{"formula": "gaseous SeO2⁻", "case": "doublet, anion of: selenium dioxide", "xc": "ωB97X-D3(BJ)", "Se partial atomic charge (Hirshfeld) [e]": 0.06, "Hirshfeld charge per O atom [e]": -0.53, "Hirshfeld spin population on the Se atom": 0.54, "Hirshfeld spin on each O": 0.23}
{"formula": "amorphous InGaZnO4 of low density (4.75 g/cm³)", "case": "O atom (neighbours Ga at 1.82 Å (which has 4 O), In at 2.10 Å (5 O), In at 2.13 Å (6 O)), defect-free, quenched sample 2, 1 eV broadening, energy scale calibrated to ZnO's measured peak", "xc": "r2SCAN with half a core hole", "remark": "such values missed their lab check; a learned potential made the glass", "rising-edge energy at 0.25 Mb in the O K-edge absorption spectrum [eV]": 531.86, "center of mass of the O K-edge XAS spectrum between 528 and 548 eV [eV]": 539.02, "energy position E_max of the only O K-edge XAS maximum [eV]": 538.5}